Calculated properties

Compound & Case & Theory & Net spin on the atom (in its Voronoi cell) [electrons] & Net s spin on the atom (in its PAW sphere) [electrons] & Net p spin on the atom (in its PAW sphere) [electrons] & Net d spin on the atom (in its PAW sphere) [electrons] \\
\hline
diamond cubic elemental silicon & C$_{\mathrm{Si}}$-N$_{\mathrm{i}}$ associate, charge 0, spin 1/2, about C1 symmetry, nucleus: Si with 1 N at 1.79 Å and 3 Si at 2.33 to 2.45 Å, 3.05 Å from the atom with the most spin & HSE06 & 0.015 & 0.006 & 0.005 & 0.001 \\